Computed values

## Ho4PdGa12 in Im-3m
r2SCAN meta-GGA results
nearest neighbours (Pd–Ga): 2.54 Å
nearest neighbours (Ga–Ga): 2.75 Å
nearest neighbours (Ho–Ga): 3.02 Å

## BaAgGa in P213
r2SCAN meta-GGA results
nearest neighbours (Ag–Ga): 2.54 Å
nearest neighbours (Ba–Ag): 3.39 Å